According to r²SCAN, Ga2PtCa2 (C2/m, monoclinic) has a Pt–Ga nearest-neighbor distance of 2.53 angstrom, a Ca–Pt nearest-neighbor distance of 3.06 angstrom and a Ca–Ga nearest-neighbor distance of 3.10 angstrom.
According to r²SCAN, SnRh2SrSb (P4/nmm, tetragonal) has a Rh–Sb nearest-neighbor distance of 2.62 angstrom, a Rh–Sn nearest-neighbor distance of 2.67 angstrom and a Sr–Rh nearest-neighbor distance of 3.43 angstrom.
According to r²SCAN, Li3Pb2NpS6 (C2/m) has a Li–S nearest-neighbor distance of 2.53 angstrom, a Np–S nearest-neighbor distance of 2.63 angstrom and a Pb–S nearest-neighbor distance of 2.94 angstrom.
According to r2SCAN+U+rVV10, VCdTlCl6 (C2/c, monoclinic) has a V–Cl nearest-neighbor distance of 2.38 angstrom, a Cd–Cl nearest-neighbor distance of 2.61 angstrom and a Tl–Cl nearest-neighbor distance of 3.13 angstrom.
According to r2SCAN+rVV10, Al2PuK2Sb4 (C2/m, monoclinic) has an Al–Sb nearest-neighbor distance of 2.66 angstrom, a Pu–Sb nearest-neighbor distance of 3.08 angstrom and a K–Sb nearest-neighbor distance of 3.61 angstrom.
According to r2SCAN+U+rVV10, Cu2SbBr6 (C2/m, monoclinic) has a Cu–Br nearest-neighbor distance of 2.37 angstrom and a Sb–Br nearest-neighbor distance of 2.78 angstrom.
At the r²SCAN level, MgSc2C (R-3m, rhombohedral) shows a Sc–C nearest-neighbor distance of 2.27 angstrom and a Mg–Mg nearest-neighbor distance of 3.32 angstrom.
According to r²SCAN, Ir2La2Ca (P4/mbm, tetragonal) has a La–Ir nearest-neighbor distance of 3.02 angstrom and a Ca–Ir nearest-neighbor distance of 3.07 angstrom.
At the r²SCAN level, Bi2EuO4At (P4/mmm, tetragonal) shows a Bi–O nearest-neighbor distance of 2.25 angstrom, a Eu–O nearest-neighbor distance of 2.44 angstrom and a Bi–At nearest-neighbor distance of 3.74 angstrom.
At the r2SCAN+U level, Nb2FeMg2O8 (C2/c, monoclinic) shows a Nb–O nearest-neighbor distance of 1.83 angstrom, a Mg–O nearest-neighbor distance of 1.99 angstrom and a Fe–O nearest-neighbor distance of 2.05 angstrom.
According to r2SCAN+rVV10, ZnRe2O8·4H2O (P-1, triclinic) has an O–H nearest-neighbor distance of 0.98 angstrom, a Re–O nearest-neighbor distance of 1.72 angstrom and a Zn–O nearest-neighbor distance of 2.05 angstrom.
At the r²SCAN level, La3MnFe8 (R3m) shows a Fe–Fe nearest-neighbor distance of 2.54 angstrom, a La–Fe nearest-neighbor distance of 2.88 angstrom and a Mn–Fe nearest-neighbor distance of 2.91 angstrom.